DFT results

* VMoNi14 (space group Imm2): hybrid DFT (HSE06) theoretical band gap 0.00 eV
* La5PSb4 (space group I4/mmm): hybrid DFT (HSE06) theoretical band gap 0.00 eV
* HfSnMnN (space group Cmcm): hybrid DFT (HSE06) theoretical band gap 0.00 eV
* Pd2PtC2 (space group C2), -3% biaxial strain in the (010) plane: hybrid DFT (HSE06) theoretical band gap 0.00 eV
* Sr2AuO2I (space group R-3m): HSE03 theoretical band gap 3.41 eV
* fcc Ar, at 4 gigapascals: HSE06+D3 theoretical band gap 10.87 eV; vs observed: Ar (fcc, Fm-3m) at ambient pressure: band gap = 14.2 eV
* In2S3 (space group Cc): hybrid DFT (HSE06) theoretical band gap 2.72 eV; vs observed: In2S3 (I41/amd): band gap = 2.1 eV
* Tl2YBiS4 (space group P2/m), same cell size and shape as K2YBiS4: PBE0 theoretical band gap 2.05 eV
* Mo3S4 (space group R-3), at 9 gigapascals: DFT-LDA theoretical band gap 0.00 eV; vs observed: Mo3S4 (Mo6PbS8 type, R-3) at ambient pressure: band gap = 0 eV (a metal, no gap)
* GaAlPAs (space group Pmm2), +2.25% biaxial strain in the (100) plane: GW (G0W0@r²SCAN) theoretical band gap 1.79 eV
* CdSiCl6 (space group R-3): DFT (PBEsol) theoretical band gap 2.34 eV
* BaPbAsCl (space group Pmm2): LDA (VWN) theoretical band gap 0.00 eV
* ZrNbCu2Sn4 (space group Cm), at 16 gigapascals: hybrid DFT (HSE06) theoretical band gap 0.00 eV
* Zr2VW3 (space group P4/mmm): hybrid DFT (HSE06) theoretical band gap 0.00 eV
* PbO (space group Fm-3m), on the lattice of BaO: hybrid DFT (HSE06) theoretical band gap 0.62 eV; vs observed: unstrained PbO (tetragonal, P4/nmm): band gap = 1.9 eV (indirect)
* Ni3GeSe2 (space group P63/mmc), on the lattice of Ni3GeTe2: PBEsol+DMFT theoretical band gap 0.00 eV